Simulation summary

Compound; System; Method; Remark; ¹⁷O quadrupole coupling C_Q (eQV_zz/h) [MHz]
InGaZnO4 in the amorphous state; "O atom (bonded to 3 In and 1 Ga; 2.67 Å from the defect) at an O vacancy (charge +2; the missing O was bonded to 3 In and 1 Ga; nearest metals Ga at 2.1 Å, In at 2.3 Å, In at 2.4 Å, In at 2.5 Å and Zn at 3.1 Å)"; HSE06 on r2SCAN geometries; "such values missed their lab check; a learned potential made the glass; includes a lasting rearrangement of the glass"; 2.60